DD-PBE0 on HSE06 geometries run on HfZrO4 in Pc, Rh on Hf's site, polar orthorhombic phase, Hf and Zr in alternate (001) planes, charge 0, spin 1/2, about C1 symmetry, nucleus: Hf with 7 O at 2.02 to 2.35 Å, 3.44 Å from the atom with the most spin finished: net spin on the atom (in its Voronoi cell) = 0.000 electrons
optB88-vdW//rev-vdW-DF2 run on CO2 adsorbed on Ni-terminated δ-Ni2Si(100) (axes b < a < c) precovered with 5.7 CO per nm², 1.05 nm² cell (remark: the same calculation in rev-vdW-DF2 missed its lab check on clean surfaces; it binds differently on the clean surface) finished: change in adsorption energy from the clean surface (positive if weaker) = 0.03 eV
r2SCAN ΔSCF on r2SCAN+rVV10 geometries run on hydroxylated α-cristobalite SiO2(101) (single silanols, 4.9 OH/nm²), O atom (in HIOSb; bonded to H and Sb; accepting an H bond from O, donating an H bond to O) of the adsorbed product of the step O-SbI2* + H2O → O-SbI(OH)* + HI (earlier: SbI3 binds at O-H and loses I as HI), 0.61 nm⁻² coverage (remark: not checked against measurements; the product may have lower forms; less sure, as electrons probably drifted into a level that the hole pulls down) finished: core-level O 1s binding-energy shift (relative to O bonded to 2 H in gaseous H2O) = -2.20 eV, final-state (screening) part of the O 1s shift (relative to O bonded to 2 H in gaseous H2O) = -3.01 eV
transition-state theory on PBEsol with r2SCAN+rVV10's prefactor run on individual aluminum atom adsorbed on the (0001) surface of ruthenium under an equibiaxial compressive strain of 3% (remark: not checked against measurements) finished: rate per path of hopping in the easiest direction (25 °C) = 2.1e+10 s⁻¹, rate per path of hopping in the easiest direction (100 °C) = 6e+10 s⁻¹
r2SCAN+rVV10 run on layered hexagonal (held flat) BeO with Mg on 41.7% of the cation sites, stress-free, one quasi-random Be28Mg20O48 cell (remark: not checked against measurements) finished: energy relative to the wurtzite phase = 165.6 meV per formula unit
r2SCAN-D4/SMD//B3LYP-D4 run on acetic acid attack in water that cleaves the Ta–O bond of a TaO(OH)2-OTaO(OH)2 cluster used to model Ta2O5, 3 additional explicit waters, etchant concentration 1 mol/L, via initial coordination of the entering group to the metal (remark: this method missed its lab check; in ωB97M-V/SMD it lies below a neighboring minimum, so is no barrier from that side; includes the metal's uptake of water; the metal may hold too few waters; forms with a further bridge, which can be much lower, were left out) finished: Gibbs energy of the third transition state relative to the separated reactants (H transfer, 25 °C) = -71.7 kJ/mol
ωB97M-V with measured sublimation enthalpies and rev-vdW-DF2's formation energy of the solid run on reaction Ni(EtCp)2(g) + SiH4(g) → NiSi(s) + 2 cyclo[C(CHCH3)CHCHCHCH](g) + 3 H2(g) (remark: this method missed its lab check) finished: reaction enthalpy at 298 K = 0.39 eV
DFT (PBEsol) run on amorphous InGaZnO4 with 6.9 OH per nm², band of the bend of OH bonded to Ga (the higher in wavenumber of 2 such; one mode per cell) at the reacting site before the step O-H* + O-AlCl2* → (O)2AlCl* + HCl (earlier: AlCl3 monomer binds at O-H and loses Cl as HCl), 1.2 nm² cell (remark: not checked against measurements; one small patch, and a learned potential made the glass; other bonds also changed, which the equation doesn't show) finished: infrared intensity (per cell, field normal to the surface) = 14 km/mol
ωB97M-V//r2SCAN+rVV10 run on amorphous-phase Al2O3, θ(F) = 7.2 nm⁻², ligand transfer F* + Zn(C2H5)2 → C2H5* + ZnF(C2H5), which hands C2H5 to a top Al atom (originally bonded to 2 O and 2 F), surface area of 1.11 nm² per cell (remark: not checked against measurements; one patch of a glass that a learned potential made; the surface is metastable, as it has a lower form) finished: adsorption energy before reaction (negative if bound) = -0.85 eV, reaction energy (from the separated reactants to the separated products) = 0.61 eV, reaction energy (from the separated reactants to the adsorbed products, before desorption) = -0.54 eV, desorption energy of the gaseous product = 1.15 eV
LAK on r2SCAN geometries run on amorphous In-Ga-Zn oxide (In:Ga:Zn = 1:1:2), O atom (bonded to 2 In and 2 Zn; 2.72 Å from the defect) at an O vacancy (charge 0; the missing O was bonded to 2 In and 1 Ga; nearest metals Ga at 1.5 Å, In at 1.7 Å, In at 2.2 Å, Ga at 3.3 Å and Ga at 3.5 Å) (remark: such values missed their lab check; a learned potential made the glass) finished: quadrupole coupling C_Q of ¹⁷O = -3.38 MHz
DFT (r2SCAN) run on O at the Ta Σ3 (112) symmetric tilt GB with [1-10] tilt axis (bcc), one impurity atom per 0.80 nm² (remark: only its sign was checked against measurements; the host has moments that may be an artifact) finished: Rice-Wang change in the work of separation per solute atom (negative if embrittling) (solute left where the cleavage finds it) = -0.73 eV, change in the work of separation per area (solute left where the cleavage finds it) = -0.15 J/m²
rev-vdW-DF2 run on reaction CH* → C* + H* on Al-terminated Al3Ti(110) precovered with 10.7 C per nm², in-plane cell area 1.4 nm² (remark: this method missed its lab check on clean surfaces' barriers; the surface itself rearranges; the layer rearranges into a lower form than its reference; an adsorbed state may be short-lived; the layer has a lower arrangement that the search missed; counts from the reactant's rearranged layer; may include a further rebuilding of the surface) finished: activation barrier from the adsorbed reactant = 1.36 eV
DFT (r2SCAN) run on wurtzite Al0.67Sc0.33N with 4.17% Hf on the cation sublattice and 4.17% C on the anion sublattice, stress-free, single Al30Sc16Hf2C2N46 special quasirandom structure, collective polarization reversal through the hexagonal-BN-like intermediate (remark: not checked against measurements) finished: switching barrier = 84.8 meV per formula unit, energy of the reversed state relative to the start, with the dopants left in place = 7.4 meV per formula unit, spontaneous polarization (half the charge switched along c) = 103.1 μC/cm²
hybrid DFT (HSE06) run on GaN, Rh_i defect, charge +2, spin 1/2, about Cs symmetry, nucleus: Ga with 4 N at 1.82 to 2.11 Å and 1 Rh at 2.30 Å, 2.3 Å from the atom with the most spin, mean of 2 alike finished: quadrupole coupling eQVzz/h of ⁶⁹Ga = -66.6 MHz, field-gradient asymmetry η = 0.32, net spin on the atom (in its Voronoi cell) = -0.004 electrons, net s spin on the atom (in its PAW sphere) = -0.002 electrons, net p spin on the atom (in its PAW sphere) = -0.002 electrons
HSE06 ΔSCF on r2SCAN+rVV10 geometries run on hydroxylated monoclinic ZrO2(-111) surface (4.5 bridging OH/nm²), surface O atom (bonded to 2 Zr, and to Zr of the adsorbate; 0.4 Å below the adsorbate-free surface's top heavy atom) beside the adsorbed product of the step O-H* + O-Zr(NMe2)3* → (O)2Zr(NMe2)2* + HNMe2 (earlier: Zr(NMe2)4 binds at O-H and loses NMe2 as HNMe2), 0.75 nm⁻² coverage (remark: its lab check passed, but had no case like this; the product may have lower forms) finished: core-level O 1s binding energy (from the vacuum level of the adsorbate-free surface, calibrated to one measured line) = 534.19 eV, core-level O 1s binding-energy shift (relative to the substrate's own line) = -0.44 eV
r2SCAN+rVV10 run on P42/nmc tetragonal Hf0.25Zr0.75O2, Ba on 3.12% of cation sites, compensating O vacancies on 1.56% of O sites, σ = 0, single SQS configuration, Zr24Hf7BaO63 (remark: not checked against measurements) finished: shortest edge of the pseudocubic cell = 5.104 Å, middle edge of the pseudocubic cell = 5.111 Å, longest edge of the pseudocubic cell = 5.192 Å
RPBE//rev-vdW-DF2 run on the reaction Rh(EtCp)(cod)* + O* → Rh(cyclo[CCH2CH2CHCHCH2CH2CH])(EtCp)* + OH* on Rh(211) precovered with 7.9 O per nm², 1.78 nm² cell, cod: 1,5-cyclooctadiene (remark: the layer rearranges into a higher form than its reference, and a lower one may exist; the barrier may be too high, as the path starts above the reactants' lowest state; the surface itself rearranges) finished: activation barrier from the separately adsorbed reactants = 2.06 eV
ωB97X-D3(BJ) run on gaseous SbH(tBu)2⁻, doublet, anion of: bis(tert-butyl)hydridoantimony (remark: the ion is at best metastable) finished: zero-point energy = 6.702 eV
r2SCAN+rVV10 run on antipolar HfO2 (Pbca) with Y at 12.5% of cation sites and 3.12% of O sites left vacant for charge compensation, dopants filling neighbouring cation planes sequentially, planes normal to c of the polar phase, Hf28Y4O62 cell at its equilibrium lattice parameters finished: volume per cation site = 33.56 Å³
optB88-vdW//rev-vdW-DF2 run on the reaction Ti(CH3)Cl3* → Ti(CH2)Cl3* + H* on Si-terminated C54-TiSi2(111) precovered with 8.8 CH3 per nm², 1.36 nm² cell (remark: the same calculation in rev-vdW-DF2 missed its lab check on clean surfaces' barriers; the surface itself rearranges; the layer rearranges into a higher form than its reference, and a lower one may exist; may include a further rebuilding of the surface) finished: energy of the transition state relative to the gas-phase reactant = 1.75 eV
DFT (r2SCAN) run on amorphous In-Ga oxide (In:Ga = 1:1), Ga atom (bonded to 4 O; 2.93 Å from the defect) at an O vacancy (charge +2; the missing O was bonded to 1 In and 2 Ga; nearest metals Ga at 1.8 Å, In at 1.9 Å, Ga at 2.9 Å, Ga at 3.2 Å and In at 3.7 Å) (remark: such values missed their lab check; a learned potential made the glass) finished: quadrupole coupling C_Q of ⁷¹Ga = -13.3 MHz, field-gradient asymmetry η = 0.48
harmonic transition-state theory on RPBE//rev-vdW-DF2 run on reaction Ir(EtCp)(cod)* → Ir(cyclo[C(CHCH3)CHCHCHCH])(cod)* + H* on Ir(111), cod: 1,5-cyclooctadiene (remark: an adsorbate's ring lies on the surface, and has nearly left its metal) finished: log10 of the backward rate constant in s⁻¹ (300 °C, per site at unit coverages) = -5.6
DFT (r2SCAN) run on orthorhombic RhSi in Pnma, orthorhombic, P_i defect, energetically most favorable site, P dislodges Si and takes its place, 6 Rh and 2 Si around P, host Si moved off regular sites finished: shortest P-Rh distance = 2.34 Å, shortest P-Si distance = 2.64 Å, distance of P from the nearest ideal Si site (a vacated one) = 0.08 Å
HSE06 on r2SCAN geometries run on amorphous In-Ga-Zn oxide (In:Ga:Zn = 3:1:2), Zn atom (bonded to 4 O; 3.55 Å from the defect) at an O vacancy holding two H (charge 0; as two H on metals; the missing O was bonded to 4 In; nearest metals In at 2.1 Å, In at 2.2 Å, In at 2.5 Å, In at 2.5 Å and Ga at 3.6 Å) (remark: such values missed their lab check; a learned potential made the glass) finished: quadrupole coupling C_Q of ⁶⁷Zn = -12.0 MHz